Computed values

DD-PBE0 on HSE06 geometries predicts that the Zr-Mg pair (Zr$_\text{Al}$–Mg$_\text{Al}$) in α-Al$_2$O$_3$ (charge +1, spin 1/2, about C1 symmetry, nucleus: Al with 6 O at 1.85 to 1.96 Å, 1.94 Å from the atom with the most spin) (remark: the isotropic part lacks core polarization) has an isotropic component of the aluminum-27 hyperfine interaction of -14.0 MHz and a ²⁷Al anisotropic hyperfine constant b (A∥ = a + 2b) of 0.88 MHz. HSE06-D3(BJ)//r²SCAN+rVV10 with a ωB97M-V cluster correction predicts that the reaction O-H* + Sn(OMe)4 → O-Sn(OMe)3* + MeOH (first ligand exchange) on α-cristobalite SiO2(101) with 4.9 single silanols per nm² (1.63 nm² cell) (remark: not checked against measurements) has an E$_{ads}$ before reaction (negative = bound) of -1.71 eV, a reaction energy after byproduct desorption, relative to the separated reactants of -1.06 eV, a ΔE$_{rxn}$ from separated reactants to products still adsorbed on the surface of -1.85 eV and an energy change on desorption of the product molecule (adsorbed → gas) of 0.78 eV. harmonic transition-state theory on rev-vdW-DF2 predicts that the elementary step SiH$_2$F$_2$* + * → SiHF$_2$* + H* on Ir(100) (remark: this method missed its lab check on barriers; it probably has a faster way to split; no saddle, as the path falls straight to the products; a reactant or product has no intact minimum) has a log₁₀(k_−1/s⁻¹), reverse step, per site with θ = 1 for each reacting adsorbate, T = 300 °C of -2.4. RPBE on rescaled r²SCAN geometries predicts that a freestanding 2.28-nm-thick (112)-oriented thin film of Al$_3$Ti (I4/mmm) (D022 structure, 10 atomic layers) (remark: functionals differ widely on its moments) has an electronic density of states at the Fermi energy, N(E$_F$) of 0.551 states/(eV atom). r²SCAN+rVV10 predicts that the reaction W-O + HBr → W-Br + H-O of one molecule with one W-O bond in WO$_3$ glass (at one 1.7 Å bond picked for a low transition state, with the attacked W bonded to 5 O, and the leaving O to 1 W) (remark: this method missed its lab check on reaction energies; a learned potential made the glass; other bonds change too; its cells are open ones, with large voids; the search is unsure in glasses with a metal; the attacked bond doesn't fully break) has a Gibbs free energy of reaction at 25 °C with each gas at 1 bar of -0.56 eV, a Gibbs free energy of reaction at 400 °C with each gas at 1 bar of 0.03 eV and a Gibbs free energy of reaction at 900 °C with each gas at 1 bar of 0.80 eV. optB88-vdW//rev-vdW-DF2 gives the elementary step SiH$_3$Cl* → SiH$_3$* + Cl* on the Cl-precovered (9.2 per nm²) Si-terminated TaSi$_2$(10-12) surface (1.53 nm² cell) (remark: not checked against measurements; the surface itself rearranges; the layer rearranges into a lower form than its reference; the layer rearranges into a higher form than its reference, and a lower one may exist; an adsorbed state may be short-lived; the layer has a lower arrangement that the search missed; may include a further rebuilding of the surface; the layer is metastable) a reaction energy with each species adsorbed separately of 1.56 eV. rev-vdW-DF2 gives the reaction AlH3(N(CH3)3)* → AlH2(N(CH3)3)* + H* on Al-terminated Al3Ta(110) precovered with 3.6 N(CH3)2 per nm² (1.4 nm² cell) (remark: this method missed its lab check on clean surfaces' barriers; the layer rearranges into a higher form than its reference, and a lower one may exist; only an estimate, as no saddle converged; it binds differently on the clean surface; the clean surface's value is doubtful; the top lies below the separated reactants or products) a coverage-induced shift of the transition-state energy from its clean-surface value, both relative to the gas phase of 0.88 eV. r²SCAN predicts that Nb on W's site in amorphous W39Si23N38 (mean over sites) (remark: a learned potential made the glass) has an electrons lost by Nb according to Bader charge analysis of 1.34 e, a Bader atomic volume of Nb of 13.2 Å³, a m_Nb of 0 μ_B and a nearest-neighbour distance from Nb of 2.10 Å. r²SCAN+rVV10 predicts that a shorted capacitor of tetragonal (P4mm) PbTiO3 (001) between Fe(001) electrodes (17 cation planes thick, ending in TiO2, bcc Fe strained to fit the film, abrupt single-domain model, planes counted from the interface that the polarization points away from) (remark: not checked against measurements) has an electronic density of states D(E$_F$) in cation layer 1 of 0.12 per eV per cation, an electronic density of states D(E$_F$) in cation layer 2 of 0.0055 per eV per cation, an electronic density of states D(E$_F$) in cation layer 3 of 0.0088 per eV per cation, an electronic density of states D(E$_F$) in cation layer 4 of 0.00030 per eV per cation, an electronic density of states D(E$_F$) in cation layer 5 of 0.011 per eV per cation and an electronic density of states D(E$_F$) in cation layer 6 of 0.00035 per eV per cation. r²SCAN-D4//ωB97X-D3(BJ) predicts that the gas-phase dissociative ionization e⁻ + LaCl2(OSiMe3) → LaCl(OSiMe3) + Cl⁺ + 2 e⁻ (remark: not checked against measurements) has a thermodynamic threshold (T = 0 K) of 18.26 eV. r²SCAN gives HfO$_2$:(Sr,Mo) in the polar Pca2₁ phase, on 6.25% and 6.25% of cation sites respectively (stress-free, one quasi-random Hf28Sr2Mo2O64 cell) (remark: not checked against measurements; uncertain, as one strain is very soft) a Hill average of the bulk modulus, K$_H$ of 170 GPa and a Hill-averaged shear modulus of 96 GPa. TASK on r²SCAN geometries gives P6_3mc InN with a substitutional Se_N concentration of 4.5×10²⁰ cm⁻³ (1.39% of N sites) (periodic array of neutral dopants, at the undoped r2SCAN lattice, no spin-orbit coupling) (remark: the same calculation in HSE06 missed its lab check) a Fermi level position above the VBM of 1.758 eV, an upward shift of the absorption onset energy of 1.279 eV, a conduction-electron optical mass m$_{opt}$ of 0.308 m₀ and a ħω_p of 1.41 eV.